DFT results

Si(110):H (1 H per top Si) after H → F exchange at 0.8 sites/nm², recoil ejection of SiF from the surface, 10.1 eV center-of-mass recoil of SiF along the outward normal, with its Si atom 1.31 Å below the highest atom and 3 Si-Si bonds to the substrate, cell area 1.25 nm², T = 0 K, one trajectory by r²SCAN molecular dynamics → kinetic energy of the SiF along the normal (at 8.34 fs) 9.12 eV, kinetic energy of the SiF along the normal (at 17.1 fs) 7.20 eV, kinetic energy of the SiF along the normal (at 27.6 fs) 5.02 eV, kinetic energy of the SiF along the normal (at 39.6 fs) 3.42 eV, kinetic energy of the SiF along the normal (at 53.1 fs) 2.38 eV, kinetic energy of the SiF along the normal (at 71.1 fs) 1.57 eV